First-principles data

Ga8In2As5Sb5 (space group No. 8), +1% biaxial strain parallel to (001) / GGA-PBEsol / longest As bond length in the first coordination shell 2.635 Å / strain along the (001) plane normal -0.997 %
AlAg (space group No. 187) / GGA-PBE / mean density of states in a window of roughly ±0.2 eV centred on EF 0.258 states/eV per atom / mean Fermi speed 9.946 10⁵ m/s
Cr3Ag2SbO8 (space group No. 166) / PBE+U / E_form -1.77 eV atom⁻¹
Al3Ga2As5 (space group No. 160) / PET-OMat-S (machine-learned potential) / average volume per atom 23.7 Å3/atom
V8Ni3Co (space group No. 221) / PW91 / calculated bandgap energy 0.00 eV
NbVSiN (space group No. 160), under 6 GPa pressure / GGA-PBEsol / mean density of states in a window of roughly ±0.2 eV centred on EF 0.902 states/eV per atom / mean Fermi speed 3.123 10⁵ m/s
hexagonal La2O3 (space group No. 164), -0.5% biaxial strain parallel to (0001) / GGA-PBE / strain along the (0001) plane normal 0.603 %
Li2ZrF6 (space group P-31m), -0.5% biaxial strain in the (0001) plane / DFT-LDA (remark: doubtful) / conduction-band effective mass 4.31 m₀
anatase (TiO2), +0.75% biaxial strain parallel to (001) / GFN1-xTB (tight binding) / strain energy Es 0.769 meV atom⁻¹ / ⟨σ∥⟩ (tension positive) 1.564 GPa
InGa3Se4 (space group P3m1) / HSE06+D3(BJ) / calculated direct band gap 1.375 eV
TaO2Br (space group P4/mmm) / GGA-PBE / theoretical density 6.057 g/cc / avg. NN distance rNN 2.122 Å / cell parameter a 3.889 Å / c-axis lattice parameter 5.308 Å / mean Br-site bond distance (CN = 2) 2.654 Å
PdPt3S3Te (space group Pm) / MACE-MPA-0 (machine-learned potential) (remark: without LO-TO splitting) / ω_max(Γ) 353 cm⁻¹
β-SiBr4, biaxially strained by +1.5% in the (100) plane, cell otherwise fixed / HSE06@PBE / calculated direct band gap 5.442 eV
KLaZrTiO6 (space group P2/m) / r²SCAN / calculated bandgap energy 2.60 eV
Cd4BeSe2Te3 (space group No. 8), ε_[001] = +2%, uniaxial / PET-OMAD-S+D3(BJ) (machine-learned potential) / average volume per atom 28.0 Å3/atom
Ni6Fe5Mn (space group No. 123) / GGA-PBEsol / average volume per atom 10.7 Å3/atom